Calculated properties

Within r2SCAN meta-GGA, an O atom (of a hydroxyl; neighbours Ga at 1.94 Å (which has 6 O), In at 2.09 Å (4 O); H at 1.002 Å; 1.0 Å from the defect) at interstitial H (charge -1; as a hydroxyl; nearest metals Ga at 2.3 Å, In at 2.6 Å, In at 2.7 Å, Ga at 2.7 Å and Ga at 2.7 Å) in In-Ga-O in the amorphous phase (In:Ga at. ratio 1:1) (remark: not checked against measurements; a learned potential made the glass; metals trap two of the electrons, and in HSE06 such forms are almost never as stable as charge +1; includes a lasting rearrangement of the glass; without the cell's charged background, about 0.2 eV higher per unit of positive charge; with the core hole its sign may differ) is found to have an initial-state contribution to the O 1s binding energy shift from the average over O atoms in the defect-free film of -0.24 eV and an O 1s binding energy shift without final-state effects, relative to the same atom in the absence of the defect of 0.25 eV.
An O atom (bonded to 4 Hf at 2.17 to 2.22 Å; 3.2 Å from the defect's centre; 2.6 Å into the monoclinic HfO2 from the interface) at an O vacancy (charge +1; spin moment 1 μB; 0.8 Å into the monoclinic HfO2 from the interface) in a stack of monoclinic-phase (001) HfO2 on top of a-SiO2 was studied in HSE06 ΔSCF (remark: atoms' shifts narrowly missed their lab check; one small model of the interface; the mean of any spin-split line), where its change in the same atom's O 1s binding energy on introducing the defect equals 0.39 eV.
Within rev-vdW-DF2, solid Eu(diglyme)(hfac)3 (molecular crystal, space group P21/c, 4 formula units per primitive cell, an ordered model of a disordered crystal) (remark: this method missed its lab check on differences between like compounds; this functional's sublimation energies depend on the pseudopotentials) is found to have an electronic energy change on sublimation (no vibrational terms) of 152.2 kJ/mol, a heat of sublimation at 298 K (approximated as static energy − 2RT) of 147.3 kJ/mol, a negative of the intermolecular lattice energy of 171.9 kJ/mol and a monomer relaxation energy E(optimized) − E(crystal geometry) of -19.7 kJ/mol.
Within r2SCAN+rVV10, the band of the antisymmetric C-H stretch of CH3 bonded to Si (6 modes per cell) at the reacting site after the step O-H* + SiMe3(NMe2) → O-SiMe3* + HNMe2 on α-quartz SiO2(0001) with 9.7 geminal silanols per nm² (1.4 nm² cell) (remark: the product may have lower forms) is found to have a mean bond distance of the stretching bonds of 1.094 angstrom and a Cartesian IFC between the bonded atoms in the bond direction of 30.1 eV/Å².
The etch reaction CuCl(s) + CH3CN(g) → CuCl(CH3CN)(g) of bulk CuCl [F-43m] was studied in HSE06-D3(BJ)//r2SCAN+rVV10 (remark: only r2SCAN+rVV10 has a lab check's verdict), where its overall energy of reaction per atom etched equals 0.75 eV.
Within HSE06 ΔSCF on r2SCAN geometries, the Ge-La pair (GeAl–LaAl) in sapphire (Al2O3) (charge -1, atom: Ge with 6 O at 2.04 to 2.32 Å, part of the defect) (remark: such values missed their lab check) is found to have a Ge 2p core-level shift with respect to Ge_Al in the +1 charge state of -2.91 eV.
Within RPBE, a single antimony adatom at the B-type step edge, with its triangular microfacet, on palladium (111) (remark: the same calculation in r2SCAN+rVV10 missed its lab check on barriers; the slab's magnetism may be an artefact) is found to have an activation energy for adatom hopping on the upper terrace of 0.113 eV, a barrier to adatom hopping along the ascending step edge, on the lower terrace side of 0.514 eV, a step-descent barrier by hopping, from the upper step edge of 0.742 eV, an additional step-edge barrier for hopping down, taken as descent saddle energy minus terrace saddle energy of 0.750 eV, a step-edge exchange barrier for downward transport, referenced to the adatom at the upper edge of 0.043 eV and an Ehrlich–Schwoebel barrier for exchange (step-descent saddle energy minus terrace saddle energy) of 0.051 eV.
the gas-phase protolysis Mo(OH)Cl4 + H2O → Mo(OH)2Cl3 + HCl was studied in CCSD(T)//ωB97X-D3(BJ) (remark: the same calculation in ωB97M-V missed its lab check on transition metals' reaction enthalpies), where its enthalpy change of the reaction at 298 K equals -4.1 kJ/mol.
Within transition-state theory on PBEsol with r2SCAN+rVV10's prefactor, a lone W adatom on the Ti-alloyed Mo(110) surface, with Ti in 25% of top-layer sites (remark: not checked against measurements; the added element's arrangement is assumed) is found to have a jump rate per path along the easiest diffusion direction at 25 °C of 5.6e-11 s⁻¹, a jump rate per path along the easiest diffusion direction at 100 °C of 1.9e-06 s⁻¹, a jump rate per path along the easiest diffusion direction at 250 °C of 0.28 s⁻¹ and a jump rate per path along the easiest diffusion direction at 400 °C of 200 s⁻¹.
HfO2 [Pca2_1, #29] (polar orthorhombic structure, axes b < c < a, in shear on (001) along [100], other stresses relaxed) was studied in r2SCAN meta-GGA, where its length of the most stretched Hf–O bond at 7.4% shear strain equals 2.426 angstrom.
An O atom (bonded to 3 In; 3.55 Å from the defect) at an O vacancy holding two H (charge +2; as one H on metal and a hydroxyl; the missing O was bonded to 3 Ga; nearest metals Ga at 1.8 Å, Ga at 2.3 Å, Ga at 2.7 Å, Ga at 3.0 Å and Ga at 3.0 Å) in In-Ga-O in the amorphous phase (In:Ga at. ratio 1:2) was studied in HSE06 on r2SCAN geometries (remark: such values missed their lab check; a learned potential made the glass), where its C_Q(¹⁷O) equals 5.94 MHz.
Within rev-vdW-DF2, CH3NH2(ads) → CH3(ads) + NH2(ads) on Al/Cu-terminated θ CuAl2(101) (remark: not checked against measurements) is found to have a reaction energy at infinite separation of the adsorbed species of -0.65 eV.